With r2SCAN, we obtain for an oxygen interstitial (O_i) in orthorhombic NiBaGe (Pnma) a binding energy Eb of one inserted O atom of 3.50 eV, a lattice volume expansion due to a single oxygen interstitial of 6.5 Å^3 and a change in total magnetization of the cell upon insertion of one O atom of 0.00 μB.